Computed values

PBEsol+DMFT at 600 K with a fixed double counting, paramagnetic run on Mn5Co6Si in Immm finished: charge gap of the paramagnetic DMFT solution = 0.0 eV, largest instantaneous local magnetic moment along one axis from DMFT = 3.53 μB, long-time local moment from DMFT = 3.32 μB
PBEsol+DMFT at 600 K with a fixed double counting, paramagnetic run on Nb3Se2 in I4/mmm finished: charge gap of the paramagnetic DMFT solution = 0.0 eV, DMFT mass enhancement = 1.09, linear specific-heat coefficient γ (DMFT, per f.u.) = 4.5 mJ/(mol K²), instantaneous local moment from dynamical mean-field theory = 1.719 μB, long-time local moment from DMFT = 0.08 μB
PBEsol+DMFT at 600 K with a fixed double counting, paramagnetic run on Fe2Ni in Cmcm finished: charge gap of the paramagnetic DMFT solution = 0.0 eV, largest instantaneous local magnetic moment along one axis from DMFT = 2.54 μB, largest long-time local moment (z component, paramagnetic DMFT) = 2.14 μB
PBEsol+DMFT at 600 K with a fixed double counting, paramagnetic run on MgCo₂Si in P4/mmm, no. 123 finished: charge gap of the paramagnetic DMFT solution = 0.0 eV, DMFT mass enhancement = 1.50, linear specific-heat coefficient γ (DMFT, per f.u.) = 9.6 mJ/(mol K²), largest instantaneous local magnetic moment along one axis from DMFT = 1.31 μB, largest long-time local moment (z component, paramagnetic DMFT) = 0.19 μB
PBEsol+DMFT at 600 K with a fixed double counting, paramagnetic run on A15 V₃Sb finished: charge gap of the paramagnetic DMFT solution = 0.0 eV, DMFT mass enhancement = 1.29, linear specific-heat coefficient γ (DMFT, per f.u.) = 5.6 mJ/(mol K²), instantaneous local moment from dynamical mean-field theory = 1.905 μB, long-time local moment from DMFT = 0.14 μB [measured: band gap = 0 eV (A15, a metal, no gap)]
PBEsol+DMFT at 600 K with a fixed double counting, paramagnetic run on MnFe₇ in I4/mmm, no. 139 finished: charge gap of the paramagnetic DMFT solution = 0.0 eV, largest instantaneous local magnetic moment along one axis from DMFT = 3.37 μB, largest long-time local moment (z component, paramagnetic DMFT) = 3.06 μB
r²SCAN+DMFT at 600 K with a fixed double counting, paramagnetic run on LiFe₆Ge₄ in R-3m, no. 166 finished: charge gap of the paramagnetic DMFT solution = 0.0 eV, largest instantaneous local magnetic moment along one axis from DMFT = 2.14 μB, largest long-time local moment (z component, paramagnetic DMFT) = 1.40 μB
r²SCAN+DMFT at 600 K with a fixed double counting, paramagnetic run on YNiAl2 in Cmcm finished: charge gap of the paramagnetic DMFT solution = 0.0 eV, DMFT mass enhancement = 1.00, linear specific-heat coefficient γ (DMFT, per f.u.) = 3.7 mJ/(mol K²), largest instantaneous local magnetic moment along one axis from DMFT = 0.95 μB, largest long-time local moment (z component, paramagnetic DMFT) = 0.00 μB
r²SCAN+DMFT at 600 K, paramagnetic run on Ruddlesden–Popper Sr₃V₂O₇, double counting: following, kelvin: 600 finished: charge gap of the paramagnetic DMFT solution = 0.0 eV
PBEsol+DMFT at 600 K with a fixed double counting, paramagnetic run on Ti₅TaC₆ in C2/m, no. 12 finished: charge gap of the paramagnetic DMFT solution = 0.0 eV, DMFT mass enhancement = 1.06, linear specific-heat coefficient γ (DMFT, per f.u.) = 6.0 mJ/(mol K²), largest instantaneous local magnetic moment along one axis from DMFT = 1.49 μB, largest long-time local moment (z component, paramagnetic DMFT) = 0.06 μB
PBEsol+DMFT at 600 K with a fixed double counting, paramagnetic run on ZrRh₃Ge₂ in P2₁/m, no. 11, double counting: fixed, bands: pbesol, kelvin: 600 finished: charge gap of the paramagnetic DMFT solution = 0.0 eV, DMFT mass enhancement = 1.09, linear specific-heat coefficient γ (DMFT, per f.u.) = 5.5 mJ/(mol K²), long-time local moment from DMFT = 0.05 μB, instantaneous local moment from dynamical mean-field theory = 1.21 μB
PBEsol+DMFT at 600 K with U = 5.6 eV and a fixed double counting, paramagnetic run on ScFe6Ga6 in Immm, u: 5.6, double counting: fixed, bands: pbesol, kelvin: 600 finished: charge gap of the paramagnetic DMFT solution = 0.0 eV, largest long-time local moment (z component, paramagnetic DMFT) = 1.47 μB, largest instantaneous local magnetic moment along one axis from DMFT = 2.17 μB